{"formula": "MoF6* → MoF5* + F* on Mo3Si(110), Si-terminated, 3.0 N(CH3)2 nm⁻² precoverage", "case": "slab cell with a surface area of 1.35 nm²", "xc": "optB88-vdW//rev-vdW-DF2", "remark": "the same calculation in rev-vdW-DF2 missed its lab check on clean surfaces' barriers; the layer rearranges into a higher form than its reference, and a lower one may exist", "activation barrier from the adsorbed reactant [eV]": 0.61, "energy of the transition state less that on the clean surface, both relative to the gas [eV]": -0.08}